Computed values

compound  symmetry  case  theory  remark  result
FeCoPdMn  Pmmm, no. 47  -  SevenNet-0 (machine-learned potential)  doubtful: it relaxed to a cell whose proportions differ from the given one's by over 8%; without LO-TO splitting  highest-frequency Γ mode without LO–TO splitting 260 cm^-1
ScAlO3  R3c, no. 161  -  MS2  doubtful: it includes the strain energy of another functional's geometry  heat of formation -3.46 eV atom⁻¹
ordered ZnSe0.5Te0.5  R3m, no. 160  ε_biax = +1.5% in the (0001) plane, all other strains zero  PBEsol  -  avg. NN distance rNN 2.511 Å; minimum distance from Te to its nearest neighbors 2.606 Å; distance from Te to its farthest first-shell neighbor 2.641 Å
In2BN3  P63mc  -  HSE06@PBE  -  calculated band gap 1.38 eV
YPbPS  P4/mmm, no. 123  ε_biax = +2.4% in the (001) plane, all other strains zero  rVV10  -  calculated band gap 0.00 eV
TiGeO4  F-43m  at 3 GPa  r2SCAN  -  lowest zone-center optical phonon frequency (negative if imaginary) -108.0 cm^-1
GeO2  C2221  -  r2SCAN  doubtful  hole effective mass (harmonic mean over directions) 4.193 m0
BeZnSeTe  Pmm2, no. 25  ε_biax = +1.2% in the (100) plane  GW (G0W0@PBE)  -  calculated direct band gap 2.200 eV